Simulation summary

hybrid DFT (HSE06) run on MoZrPtSe6 (space group P3m1, No. 156) (remark: doubtful: it includes the strain energy of another functional's geometry) finished: energy of formation = -0.75 eV per atom
hybrid DFT (HSE06) run on GaInCuAgSe4 (space group I-4, No. 82), (100) plane strained biaxially by +2% finished: calculated smallest direct gap = 1.042 eV, energy relative to the unstrained cell = 3.643 meV/atom, mean in-plane stress, positive in tension = 1.190 GPa
optB88-vdW run on SrCoCuZn (space group R3m) finished: density of states within about 0.2 eV of the Fermi level = 0.869 states/eV per atom, mean Fermi velocity = 2.626 10⁵ m/s, spin polarisation near the Fermi level = -24.14 %, largest spin moment on one atom = 0.456 μB
optB88-vdW run on SiCl3 (space group R-3) finished: volume = 27.4 Å³ per atom
DFT (r2SCAN) run on AgCaAsS4 (space group I-4, No. 82) finished: volume = 27.7 Å³ per atom
DFT (r2SCAN) run on cadmium aluminum oxide (CdAl2O4) (space group Imma, No. 74), (001) plane strained biaxially by +3% finished: mean electron mass = 0.31 electron masses
DFT-LDA run on BiCu2In2Sb (space group P-4m2, No. 115), external pressure of 2 GPa finished: calculated band gap = 0.00 eV
SOGGA run on In4AlAs2Sb3 (space group Imm2) finished: bulk modulus = 51 GPa
DFT (r2SCAN) run on MgPb5Se3Te3 (space group P3m1, No. 156) finished: volume = 30.5 Å³ per atom
r²SCAN0 run on PbCd3SeTe3 (space group P3m1, No. 156) finished: calculated band gap = 2.10 eV
AM05 run on CsKLiSb (space group P21/m) finished: mean electron mass = 0.17 electron masses
GLLB-SC run on chalcopyrite cadmium tin diphosphide, (100) plane strained biaxially by +2% finished: calculated band gap = 0.91 eV [measured: unstrained CdSnP2 (chalcopyrite, I-42d): band gap 1.17 eV]